Computed values

According to DFT (r2SCAN), a Zn atom (bonded to 4 O; 3.48 Å from the defect) at interstitial H (charge -1; as H on metal; nearest metals Ga at 1.8 Å, In at 2.0 Å, Ga at 2.9 Å, In at 2.9 Å and In at 3.0 Å) in InGaZnO4 in the amorphous phase (remark: not checked against measurements; a learned potential made the glass; usually not the lowest form at this charge; without the cell's charged background, about 0.2 eV higher per unit of positive charge; with the core hole its sign may differ) has an initial-state Zn 1s binding-energy shift (relative to its element's mean in the defect-free film) of 0.10 eV and an initial-state Zn 1s binding-energy shift (relative to the same atom without the defect) of -0.05 eV.